First-principles data

tetragonal Tl$_2$HgI$_4$ in I$\bar{4}$ | r2SCAN with spin-orbit coupling | r2SCAN spin splitting at the valence band maximum 199 meV | CB-edge spin splitting Δ$_c$ from r2SCAN 58 meV | ΔE$_{valley}$ (VBM, r2SCAN) 199 meV
monoclinic KNaPb$_2$O$_3$ in C2 | r2SCAN with spin-orbit coupling | r2SCAN spin splitting at the valence band maximum 10 meV | r2SCAN-calculated Rashba SOC parameter α of the VB edge 0.39 eV Å | single-axis spin fraction at the valence band edge in r²SCAN 60 % | r2SCAN overall share of valence-band-edge spins along a single axis 60 % | CB-edge spin splitting Δ$_c$ from r2SCAN 176 meV
orthorhombic Sn$_5$SiO$_4$(PO$_4$)$_2$ in Iba2 | r2SCAN with spin-orbit coupling | r2SCAN spin splitting at the valence band maximum 1 meV | r2SCAN-calculated Rashba SOC parameter α of the VB edge 0.02 eV Å | CB-edge spin splitting Δ$_c$ from r2SCAN 0.000 meV | r2SCAN Rashba coefficient α$_R$ at the CBM 0.02 eV Å | ΔE$_{valley}$ (VBM, r2SCAN) 0.000 meV
demicheleite-(I) (BiSI) | r2SCAN with spin-orbit coupling | r2SCAN spin splitting at the valence band maximum 0.000 meV | r2SCAN-calculated Rashba SOC parameter α of the VB edge 0.00 eV Å | CB-edge spin splitting Δ$_c$ from r2SCAN 0.000 meV | r2SCAN Rashba coefficient α$_R$ at the CBM 0.00 eV Å | ΔE$_{valley}$ (VBM, r2SCAN) 0.000 meV
monoclinic In$_2$TeSe$_2$ in Cc | r2SCAN with spin-orbit coupling | r2SCAN spin splitting at the valence band maximum 2 meV | r2SCAN-calculated Rashba SOC parameter α of the VB edge 0.13 eV Å | single-axis spin fraction at the valence band edge in r²SCAN 94 % | r2SCAN overall share of valence-band-edge spins along a single axis 94 % | CB-edge spin splitting Δ$_c$ from r2SCAN 3 meV
trigonal GeTe$_3$I$_2$ in P$\bar{3}$m1 | r2SCAN with spin-orbit coupling | r2SCAN spin splitting at the valence band maximum 0.000 meV | r2SCAN-calculated Rashba SOC parameter α of the VB edge 0.00 eV Å | CB-edge spin splitting Δ$_c$ from r2SCAN 0.000 meV | r2SCAN Rashba coefficient α$_R$ at the CBM 0.00 eV Å | ΔE$_{valley}$ (VBM, r2SCAN) 0.000 meV
trigonal SbTeI in P3m1 | r2SCAN with spin-orbit coupling | r2SCAN spin splitting at the valence band maximum 174 meV | r2SCAN-calculated Rashba SOC parameter α of the VB edge 1.80 eV Å | single-axis spin fraction at the valence band edge in r²SCAN 50 % | r2SCAN overall share of valence-band-edge spins along a single axis 50 % | CB-edge spin splitting Δ$_c$ from r2SCAN 211 meV
tetragonal KGa$_3$ in I$\bar{4}$m2 | r2SCAN with spin-orbit coupling | r2SCAN spin splitting at the valence band maximum 1 meV | CB-edge spin splitting Δ$_c$ from r2SCAN 28 meV | ΔE$_{valley}$ (VBM, r2SCAN) 0.000 meV
scheelite-type PbWO$_4$ in I4$_1$/a | r2SCAN with spin-orbit coupling | r2SCAN spin splitting at the valence band maximum 0.000 meV | r2SCAN-calculated Rashba SOC parameter α of the VB edge 0.00 eV Å | CB-edge spin splitting Δ$_c$ from r2SCAN 0.000 meV | r2SCAN Rashba coefficient α$_R$ at the CBM 0.00 eV Å | ΔE$_{valley}$ (VBM, r2SCAN) 0.000 meV
SrSc2Te4 in P2/m | r2SCAN with spin-orbit coupling | r2SCAN spin splitting at the valence band maximum 0.000 meV | r2SCAN-calculated Rashba SOC parameter α of the VB edge 0.00 eV Å | CB-edge spin splitting Δ$_c$ from r2SCAN 0.000 meV | r2SCAN Rashba coefficient α$_R$ at the CBM 0.00 eV Å | ΔE$_{valley}$ (VBM, r2SCAN) 0.000 meV
hexagonal WMoSe$_4$ in P$\bar{6}$m2 | r2SCAN with spin-orbit coupling | r2SCAN spin splitting at the valence band maximum 471 meV | CB-edge spin splitting Δ$_c$ from r2SCAN 21 meV | ΔE$_{valley}$ (VBM, r2SCAN) 471 meV
rhombohedral MgCdSn$_2$O$_6$ in R3 | r2SCAN with spin-orbit coupling | r2SCAN spin splitting at the valence band maximum 4 meV | CB-edge spin splitting Δ$_c$ from r2SCAN 0.000 meV | r2SCAN Rashba coefficient α$_R$ at the CBM 0.00 eV Å | ΔE$_{valley}$ (VBM, r2SCAN) 4 meV
MgPo in P63mc | r2SCAN with spin-orbit coupling | r2SCAN spin splitting at the valence band maximum 3 meV | r2SCAN-calculated Rashba SOC parameter α of the VB edge 0.20 eV Å | single-axis spin fraction at the valence band edge in r²SCAN 50 % | r2SCAN overall share of valence-band-edge spins along a single axis 50 % | CB-edge spin splitting Δ$_c$ from r2SCAN 0.000 meV
rhombohedral Ba$_3$SnS$_4$ in R3m | r2SCAN with spin-orbit coupling | r2SCAN spin splitting at the valence band maximum 16 meV | r2SCAN-calculated Rashba SOC parameter α of the VB edge 0.37 eV Å | single-axis spin fraction at the valence band edge in r²SCAN 50 % | r2SCAN overall share of valence-band-edge spins along a single axis 50 % | CB-edge spin splitting Δ$_c$ from r2SCAN 2 meV
tetragonal HgZnSe$_2$ in P$\bar{4}$m2 | r2SCAN with spin-orbit coupling | r2SCAN spin splitting at the valence band maximum 0.000 meV | r2SCAN-calculated Rashba SOC parameter α of the VB edge 0.02 eV Å | CB-edge spin splitting Δ$_c$ from r2SCAN 0.000 meV | r2SCAN Rashba coefficient α$_R$ at the CBM 0.14 eV Å | single-axis share of the spin texture at the conduction band minimum in r²SCAN 50 %
orthorhombic Ga$_3$AsS$_3$ in Pmn2$_1$ | r2SCAN with spin-orbit coupling | r2SCAN spin splitting at the valence band maximum 2 meV | r2SCAN-calculated Rashba SOC parameter α of the VB edge 0.21 eV Å | single-axis spin fraction at the valence band edge in r²SCAN 100 % | r2SCAN overall share of valence-band-edge spins along a single axis 100 % | CB-edge spin splitting Δ$_c$ from r2SCAN 0.000 meV
tetragonal Ba(N$_3$)I in P4/nmm | r2SCAN with spin-orbit coupling | r2SCAN spin splitting at the valence band maximum 0.000 meV | r2SCAN-calculated Rashba SOC parameter α of the VB edge 0.00 eV Å | CB-edge spin splitting Δ$_c$ from r2SCAN 0.000 meV | r2SCAN Rashba coefficient α$_R$ at the CBM 0.00 eV Å | ΔE$_{valley}$ (VBM, r2SCAN) 0.000 meV
monoclinic LiBiS$_2$ in C2/m | r2SCAN with spin-orbit coupling | r2SCAN spin splitting at the valence band maximum 0.000 meV | r2SCAN-calculated Rashba SOC parameter α of the VB edge 0.00 eV Å | CB-edge spin splitting Δ$_c$ from r2SCAN 0.000 meV | r2SCAN Rashba coefficient α$_R$ at the CBM 0.00 eV Å | ΔE$_{valley}$ (VBM, r2SCAN) 0.000 meV
trigonal Cu$_3$GaBr$_2$Cl$_4$ in P31m | r2SCAN with spin-orbit coupling | r2SCAN spin splitting at the valence band maximum 2 meV | r2SCAN-calculated Rashba SOC parameter α of the VB edge 0.03 eV Å | CB-edge spin splitting Δ$_c$ from r2SCAN 1 meV | r2SCAN Rashba coefficient α$_R$ at the CBM 0.06 eV Å | single-axis share of the spin texture at the conduction band minimum in r²SCAN 50 %
tetragonal KAlTe$_2$ in I$\bar{4}$2d | r2SCAN with spin-orbit coupling | r2SCAN spin splitting at the valence band maximum 15 meV | r2SCAN-calculated Rashba SOC parameter α of the VB edge 0.27 eV Å | single-axis spin fraction at the valence band edge in r²SCAN 50 % | CB-edge spin splitting Δ$_c$ from r2SCAN 0.000 meV | r2SCAN Rashba coefficient α$_R$ at the CBM 0.03 eV Å
K2PbSnO3 in R3m | r2SCAN with spin-orbit coupling | r2SCAN spin splitting at the valence band maximum 28 meV | r2SCAN-calculated Rashba SOC parameter α of the VB edge 0.66 eV Å | single-axis spin fraction at the valence band edge in r²SCAN 50 % | CB-edge spin splitting Δ$_c$ from r2SCAN 17 meV | r2SCAN Rashba coefficient α$_R$ at the CBM 0.52 eV Å
orthorhombic K$_2$Te$_3$ in Immm | r2SCAN with spin-orbit coupling | r2SCAN spin splitting at the valence band maximum 0.000 meV | r2SCAN-calculated Rashba SOC parameter α of the VB edge 0.00 eV Å | CB-edge spin splitting Δ$_c$ from r2SCAN 0.000 meV | r2SCAN Rashba coefficient α$_R$ at the CBM 0.00 eV Å | ΔE$_{valley}$ (VBM, r2SCAN) 0.000 meV
orthorhombic HgInTe$_2$Br in Pmn2$_1$ | r2SCAN with spin-orbit coupling | r2SCAN spin splitting at the valence band maximum 82 meV | r2SCAN-calculated Rashba SOC parameter α of the VB edge 1.42 eV Å | single-axis spin fraction at the valence band edge in r²SCAN 100 % | r2SCAN overall share of valence-band-edge spins along a single axis 100 % | CB-edge spin splitting Δ$_c$ from r2SCAN 24 meV
rhombohedral BiBr$_3$ in R$\bar{3}$ | r2SCAN with spin-orbit coupling | r2SCAN spin splitting at the valence band maximum 0.000 meV | r2SCAN-calculated Rashba SOC parameter α of the VB edge 0.00 eV Å | CB-edge spin splitting Δ$_c$ from r2SCAN 0.000 meV | r2SCAN Rashba coefficient α$_R$ at the CBM 0.00 eV Å | ΔE$_{valley}$ (VBM, r2SCAN) 0.000 meV
LiNbRhIn in F-43m | r2SCAN with spin-orbit coupling | r2SCAN spin splitting at the valence band maximum 30 meV | CB-edge spin splitting Δ$_c$ from r2SCAN 0.000 meV | r2SCAN Rashba coefficient α$_R$ at the CBM 0.07 eV Å | single-axis share of the spin texture at the conduction band minimum in r²SCAN 50 % | overall weight of one spin axis in the CB-edge spin texture with the r2SCAN meta-GGA 33 %
monoclinic Rb$_3$HfAsS$_2$ in Cm | r2SCAN with spin-orbit coupling | r2SCAN spin splitting at the valence band maximum 66 meV | r2SCAN-calculated Rashba SOC parameter α of the VB edge 0.88 eV Å | single-axis spin fraction at the valence band edge in r²SCAN 100 % | CB-edge spin splitting Δ$_c$ from r2SCAN 1 meV | r2SCAN Rashba coefficient α$_R$ at the CBM 0.06 eV Å
monoclinic TlGeI$_2$Br in Pc | r2SCAN with spin-orbit coupling | r2SCAN spin splitting at the valence band maximum 2 meV | r2SCAN-calculated Rashba SOC parameter α of the VB edge 0.20 eV Å | single-axis spin fraction at the valence band edge in r²SCAN 57 % | r2SCAN overall share of valence-band-edge spins along a single axis 57 % | CB-edge spin splitting Δ$_c$ from r2SCAN 62 meV
BaSrTi2O6 in Cm | r2SCAN with spin-orbit coupling | r2SCAN spin splitting at the valence band maximum 1 meV | r2SCAN-calculated Rashba SOC parameter α of the VB edge 0.05 eV Å | single-axis spin fraction at the valence band edge in r²SCAN 76 % | r2SCAN overall share of valence-band-edge spins along a single axis 70 % | CB-edge spin splitting Δ$_c$ from r2SCAN 0.000 meV
Tl2CdSnTe4 in I-42m | r2SCAN with spin-orbit coupling | r2SCAN spin splitting at the valence band maximum 0.000 meV | r2SCAN-calculated Rashba SOC parameter α of the VB edge 0.04 eV Å | CB-edge spin splitting Δ$_c$ from r2SCAN 3 meV | ΔE$_{valley}$ (VBM, r2SCAN) 0.000 meV
rhombohedral Li$_3$SnSb$_3$Te$_7$ in R3 | r2SCAN with spin-orbit coupling | r2SCAN spin splitting at the valence band maximum 33 meV | CB-edge spin splitting Δ$_c$ from r2SCAN 88 meV | r2SCAN Rashba coefficient α$_R$ at the CBM 1.43 eV Å | single-axis share of the spin texture at the conduction band minimum in r²SCAN 98 % | overall weight of one spin axis in the CB-edge spin texture with the r2SCAN meta-GGA 39 %
trigonal BaAlPbH in P3m1 | r2SCAN with spin-orbit coupling | r2SCAN spin splitting at the valence band maximum 0.000 meV | r2SCAN-calculated Rashba SOC parameter α of the VB edge 0.05 eV Å | CB-edge spin splitting Δ$_c$ from r2SCAN 0.000 meV | r2SCAN Rashba coefficient α$_R$ at the CBM 0.08 eV Å | single-axis share of the spin texture at the conduction band minimum in r²SCAN 50 %
monoclinic Pb$_2$I$_3$Br in P2$_1$/m | r2SCAN with spin-orbit coupling | r2SCAN spin splitting at the valence band maximum 0.000 meV | r2SCAN-calculated Rashba SOC parameter α of the VB edge 0.00 eV Å | CB-edge spin splitting Δ$_c$ from r2SCAN 0.000 meV | r2SCAN Rashba coefficient α$_R$ at the CBM 0.00 eV Å | ΔE$_{valley}$ (VBM, r2SCAN) 0.000 meV